First-principles data

rev-vdW-DF2 on r2SCAN+rVV10 geometries predicts that single Re atom on freestanding pristine monolayer HfS2 in the 1T phase (remark: not checked against measurements) has a ΔE‡ for passage through the sheet, relative to the landing site of 1.68 eV.
HSE06 ΔSCF on r2SCAN geometries predicts that Zr on Mg's site in MgO [Fm-3m] (charge +2, atom: O with 1 Zr at 2.09 Å and 5 Mg at 2.16 to 2.17 Å, 2.1 Å from the defect) (remark: such values missed their lab check) has a change in oxygen 1s binding energy from its perfect-crystal value of 1.53 eV.
r2SCAN+rVV10//rev-vdW-DF2 gives removal of the CH3C(O)CHC(CH2)O ligand from adsorbed Rh(CH3C(O)CHC(CH2)O) on Rh(211) to form Rh* + CH3C(O)CHC(CH2)O* (remark: this method puts whole depositions too far uphill; the slab's lower magnetic state isn't used) an energy change of the surface reaction, each species adsorbed on its own of 0.38 eV.
transition-state theory on rev-vdW-DF2//r2SCAN+rVV10 gives MoOCl4 adsorbed on a full inhibitor layer of butylphosphonic acid (bound by BuPO3H2 → PC4H10O3* + ½ H2; 5.9 per nm²), less one molecule per cell, on Mo (110), bare (1.54 nm² supercell) (remark: not checked against measurements; each molecule is taken to wait as the bound ion; the adsorbed precursor is ionized, so this holds only at about one per cell; the reference layer relaxed to a lower form; with estimated vibrations) an activation energy for molecular desorption from the Arrhenius equation at 400 °C of 2.04 eV, a decadic logarithm of the molecular desorption rate constant in s⁻¹ at 250 °C of -3.1, a decadic logarithm of the molecular desorption rate constant in s⁻¹ at 400 °C of 1.3 and a decadic logarithm of the molecular desorption rate constant in s⁻¹ at 550 °C of 4.1.
DFT (PBEsol) predicts that the perovskite compound SrTiO3 (+1% biaxially strained (110) film, Cc structure) (remark: not checked against measurements) has a lowest zone-center optical phonon frequency of the 20-atom cell without LO-TO splitting of 34 1/cm and a maximum optical phonon frequency at Γ (20-atom cell, LO–TO splitting neglected) of 810 1/cm.
RPA+rSE@PBEsol//r2SCAN+rVV10 gives HCl on an unpassivated Ge(100) wafer surface, p(2×2) with buckled dimers (molecular adsorption, coverage 0.78 nm⁻²) (remark: not checked against measurements; probably bound too strongly, as single excitations are large; at best metastable, as a reacted form is lower in r2SCAN+rVV10) an adsorption energy (negative if bound) of -0.28 eV.
ωB97M-V/SMD//B3LYP-D4 gives the Si-N cleavage reaction in silicon nitride wet etching by aqueous H2F3⁻ (model cluster Si(NHSiH3)3-NH2) (1 M etchant, 3 more waters treated explicitly, associative channel) (remark: this method missed its lab check; ωB97M-V's Si-N barriers are far below those from measured etch rates) an in vacuo electronic energy contribution to the free energy of activation at 25 °C of 1.0 kJ/mol, a ΔΔG‡_solv (continuum model, 25 °C) of 40.6 kJ/mol, a ZPE correction to the activation free energy at 25 °C of -12.4 kJ/mol, a thermal enthalpy correction to ΔG‡ (excluding ZPE) at 25 °C of 3.6 kJ/mol and an activation entropy term −TΔS‡ at 25 °C of -8.5 kJ/mol.
ωB97M-V//ωB97X-D3(BJ) predicts that the gas-phase dissociation Ti(NHMe)(OMe)3 → Ti(NHMe)(OMe)2 + OCH3 (remark: not checked against measurements) has a bond dissociation energy at 0 K of 3.89 eV.
DD-PBE0 predicts that the O-site F dopant in low-density a-InGaZnO4 (5.24 g/cc) (O site originally coordinated by Zn (2.00 Å) and two In (2.04 and 2.05 Å)) (remark: a learned potential made the glass; not checked against measurements; one site in one model) has a reaction energy E_r for occupying the vacant O site from ½F2 (charge state going from 0 to +1, electron chemical potential at the CBM, negative if downhill) of -3.40 eV and a reaction energy E_r for occupying the vacant O site from ½F2 (charge state going from +2 to +1, electron chemical potential at the CBM, negative if downhill) of -4.66 eV.
r2SCAN+rVV10//rev-vdW-DF2 predicts that the reaction Al(N(CH3)2)2(CH3)* → Al(N(CH3)2)(CH3)* + N(CH3)2* on Al-terminated Al3Ti(110) (remark: the same calculation in rev-vdW-DF2 missed its lab check) has an activation energy from the adsorbed reactant of 0.82 eV and an energy of the activated complex relative to the reactant in the gas phase of -1.98 eV.
ωB97M-V//ωB97X-D3(BJ) predicts that gaseous ZnEt(CF3) (name: ethyl(trifluoromethyl)zinc) (remark: not checked against measurements) has an adiabatic ionisation energy of 9.22 eV, an adiabatic electron affinity E_ea of 0.20 eV and an anion VDE of 1.14 eV.
r2SCAN+rVV10 gives initially bare Al(111), after adsorbing 4.8 I per nm² (0.83 nm² cell) a broken backbonds per supercell of 0.0.